DFT results

Compound; Symmetry; Case; Functional; Result
impurity atom of oxygen in the Al25Ga23N48 lattice; -; -; HSE (32% exact exchange); energy over the unstrained binaries 11 meV per cation
Na2SnCl6; R-3; -; r2SCAN+rVV10; "density-of-states mass of the electrons 1.25 mₑ; electron mass in the lightest direction 1.12 mₑ; electron mass in the heaviest direction 1.65 mₑ; electrons' distance to the next band at their edge 3.55 eV; density-of-states mass of the holes 8.42 mₑ; hole mass in the lightest direction 2.15 mₑ"
CsLaCu2Sb2(0001) surface; P-3m1; another cut; r2SCAN; surface energy 0.62 J/m2
LiBaCuGe(10-1) surface; P21/m; -; PBE; surface energy 0.52 J/m2